Computed values

Q: What does DFT-r2SCAN give for MgAgAs-type LuPtSb?
A: The mean atomic volume is 23 Å^3/atom.

Task: estimate the r2SCAN+rVV10 result for triclinic TlSb₃(N₃)₁₂ (space group #1).
Answer: mean atomic volume 13 Å^3/atom

Task: estimate the rev-vdW-DF2 result for Ge2TeI2 (space group R-3m).
Answer: mean atomic volume 32 Å^3/atom

Task: estimate the r2SCANh result for monoclinic Ba₂AuI₃ (space group #11).
Answer: mean atomic volume 40 Å^3/atom

Task: estimate the DFT-r2SCAN result for ZrIr2Zn (space group P4/mmm).
Answer: mean atomic volume 16 Å^3/atom

Q: What does r2SCAN+rVV10 give for monoclinic Ti₃TaVO₁₁ (space group #11)?
A: The mean atomic volume is 12 Å^3/atom.

Q: What does DFT-r2SCAN give for triclinic BaSi₇N₁₀ (space group #1)?
A: The mean atomic volume is 11 Å^3/atom.

Task: estimate the r2SCAN+U result for tetragonal Tl₂VF₄ (space group #139).
Answer: mean atomic volume 17 Å^3/atom

Task: estimate the DFT-r2SCAN result for orthorhombic Ba₂MgAu₃ (space group #59).
Answer: mean atomic volume 29 Å^3/atom

Task: estimate the r2SCAN+rVV10 result for monoclinic LaLuSe₃ (space group #11).
Answer: mean atomic volume 27 Å^3/atom

Task: estimate the DFT-r2SCAN result for tetragonal Ra₉Sn₄O₁₇ (space group #82).
Answer: mean atomic volume 18 Å^3/atom

Q: What does r2SCAN+U give for triclinic Ca₄V₂O₉ (space group #2)?
A: The mean atomic volume is 15 Å^3/atom.